DFT results

Crystal	Symmetry	System	Functional	Remark	Result
BaCaInZn	No. 216	-	rev-vdW-DF2	-	density of states within about 0.4 eV of the Fermi level 0.742 states/eV per atom
ordered Ba0.5Sr0.5Zn	No. 123	neutral hydrogen interstitial defect, 32-atom host supercell	BEEF-vdW	-	density of states within about 0.4 eV of the Fermi level 0.746 states/eV per atom
In2Mg3Sn3	No. 2	-	DFT (LDA)	-	density of states within about 0.4 eV of the Fermi level 0.406 states/eV per atom
CuGeTi	No. 62	arsenic substitutional on germanium, 12.5% As doping	DFT-HSE06	-	density of states within about 0.4 eV of the Fermi level 0.447 states/eV per atom
Si2Y3	No. 127	-	DFT (LDA)	-	density of states within about 0.4 eV of the Fermi level 0.851 states/eV per atom; shear modulus (Hill average) 52.03 GPa; Young's modulus (Hill average) 129.9 GPa; elastic constant C11 174.4 GPa; elastic constant C12 47.06 GPa; elastic constant C13 55.90 GPa
W3CoB3	Cmcm	Mo substituting for W (15-fold site), 1 in 18	r²SCAN+SOC	-	density of states within about 0.4 eV of the Fermi level 0.400 states/eV per atom
ordered Sn0.5Si3.5C	No. 8	neutral lithium interstitial defect, 30-atom host supercell	r²SCAN+SOC	-	density of states within about 0.4 eV of the Fermi level 0.111 states/eV per atom
In6ScY	No. 123	-	DFT-r2SCAN	-	density of states within about 0.4 eV of the Fermi level 0.406 states/eV per atom
In4Sb3Se	No. 121	neutral indium-on-antimony antisite defect (site 1 of 2), 32-atom host supercell	r²SCAN+D3(BJ)	-	density of states within about 0.4 eV of the Fermi level 0.202 states/eV per atom
CoO2Pt	No. 166	-	WC	-	density of states within about 0.4 eV of the Fermi level 0.283 states/eV per atom
Pt2SnSr5	No. 140	-	HSE12	-	density of states within about 0.4 eV of the Fermi level 0.463 states/eV per atom
C3Nb3Ta2Ti	No. 146	neutral nitrogen interstitial defect, 36-atom host supercell	DFT (LDA)	-	density of states within about 0.4 eV of the Fermi level 0.468 states/eV per atom
Ni2PdSi4	No. 166	aluminum substitutional on silicon (9-fold site), 1/16 substitution	DFT-HSE06	-	density of states within about 0.4 eV of the Fermi level 0.223 states/eV per atom
Fe11Ge5	No. 221	neutral iron vacancy (next to 8 Fe), 32-atom host supercell	r²SCAN+rVV10	-	density of states within about 0.4 eV of the Fermi level 0.584 states/eV per atom; spin polarisation near the Fermi level -37.32 %; net spin moment of the cell 49.26 μB; largest spin moment on one atom 2.969 μB
C4OZr8	No. 115	neutral carbon vacancy (site 1 of 3), 26-atom host supercell	DFT (LDA)	-	density of states within about 0.4 eV of the Fermi level 0.608 states/eV per atom
TiHf2NbTe8	P1	Br substituting for Te (site 8 of 8), 1 in 16	r²SCAN+rVV10	-	density of states within about 0.4 eV of the Fermi level 0.469 states/eV per atom
Au4Ga3ScSr2	No. 115	neutral gold-on-gallium antisite defect (5-fold site), 30-atom host supercell	DFT-r2SCAN	-	density of states within about 0.4 eV of the Fermi level 0.509 states/eV per atom
ordered ScTe0.5Se0.5	No. 187	neutral tellurium vacancy, 36-atom host supercell	MS0	-	density of states within about 0.4 eV of the Fermi level 0.683 states/eV per atom
Cu5Rh3	No. 166	neutral nitrogen interstitial defect, 32-atom host supercell	vdW-DF-C09	-	density of states within about 0.4 eV of the Fermi level 0.792 states/eV per atom
GaGeLaZn2	No. 129	-	HSE12s	-	density of states within about 0.4 eV of the Fermi level 0.170 states/eV per atom
B2GaIr5Mg2	No. 127	gold substitutional on iridium (4-fold site), 1/20 substitution	DFT-HSE06	doubtful	density of states within about 0.4 eV of the Fermi level 0.184 states/eV per atom
BiNb2Pd9	No. 123	-	WC	-	density of states within about 0.4 eV of the Fermi level 0.734 states/eV per atom
Al4Cu3Ru	No. 123	neutral copper-on-ruthenium antisite defect, 32-atom host supercell	DFT-PBEsol	-	density of states within about 0.4 eV of the Fermi level 0.292 states/eV per atom
ScHf2Al9	P4/mmm	Pb substituting for Al (site 4 of 4), 1 in 36	r²SCAN+SOC	-	density of states within about 0.4 eV of the Fermi level 0.368 states/eV per atom
As2S2Ti7	No. 44	neutral sulfur vacancy, 33-atom host supercell	DFT-HSE06	-	density of states within about 0.4 eV of the Fermi level 0.503 states/eV per atom
AlIn2Zr3	No. 123	thallium substitutional on aluminum, 1/4 substitution	DFT-HSE06	-	density of states within about 0.4 eV of the Fermi level 0.487 states/eV per atom
Cr2Pd9Sb	No. 123	neutral palladium vacancy (site 1 of 4), 24-atom host supercell	DFT-r2SCAN	-	density of states within about 0.4 eV of the Fermi level 0.907 states/eV per atom; spin polarisation near the Fermi level 44.27 %; net spin moment of the cell 13.56 μB; largest spin moment on one atom 3.522 μB
ScPt3Al2	P63/mmc	-	DFT-PBEsol	-	density of states within about 0.4 eV of the Fermi level 0.291 states/eV per atom; shear modulus (Hill average) 77.43 GPa; Young's modulus (Hill average) 202.1 GPa; elastic constant C11 304.6 GPa; elastic constant C12 136.6 GPa; elastic constant C13 108.7 GPa
Ni3Ti5	No. 123	scandium substitutional on titanium (14-fold site), 1/20 substitution	r²SCAN+rVV10	-	density of states within about 0.4 eV of the Fermi level 0.991 states/eV per atom
MnOsTa2	No. 123	-	DFT-r2SCAN	-	density of states within about 0.4 eV of the Fermi level 0.767 states/eV per atom; largest spin moment on one atom 0.000 μB
CoTi	No. 221	-	DFT-r2SCAN	-	density of states within about 0.4 eV of the Fermi level 0.641 states/eV per atom; spin polarisation near the Fermi level 63.44 %; largest spin moment on one atom 1.389 μB
C6Cs2FeMnN6	No. 139	phosphorus substitutional on carbon, 1/12 substitution	rMS-RPBEl	-	density of states within about 0.4 eV of the Fermi level 0.075 states/eV per atom; spin polarisation near the Fermi level -32.83 %; net spin moment of the cell 1 μB; largest spin moment on one atom 0.913 μB